BaSrHf2O6 (Fm-3m); LDA; computed smallest direct gap 3.598 eV
3R-MoSSe (R3m), [11-20] axis strained uniaxially by -2%; HSE06@PBE; computed smallest direct gap 2.256 eV
ordered NbAs0.5P0.5 (Cc), +1.6% biaxial strain parallel to (001); r2SCAN; volume 17.0 Å³ per atom
FeNi (Pm-3m); r2SCAN; density 8.281 g/cm³; mean distance to the nearest neighbour 2.462 Å; lattice constant a 2.843 Å; mean distance from the Ni site to its 8 nearest neighbours 2.462 Å [measured: FeNi (tetrataenite, P4/mmm): density = 8.28 g/cm³]
aluminum iodide, ultrathin sheet; r2SCAN+D3(BJ); computed band gap 2.88 eV
Ag5Ge2 (R-3m), -1% biaxial strain parallel to (10-10); PBEsol; volume 17.7 Å³ per atom
gold (C2/m); PBEsol; density of states within about 0.2 eV of the Fermi level 0.290 states/eV per atom; mean Fermi velocity 12.57 10⁵ m/s
ordered Al0.25Ga0.75N (P3m1), [11-20] axis strained uniaxially by -2.25%; PET-OMAD-S (machine-learned potential); lowest optical phonon at the zone centre (negative if imaginary) 99.33 cm⁻¹